First-principles data

We ran LDA on Ca₂CuZn₄Ge₃ [P-4m2] and found that its computed band gap E_g is 0.00 eV.
When YScC3N6 [Cm] (1 + 1 superlattice) is calculated with LDA, the computed band gap E_g is 1.90 eV.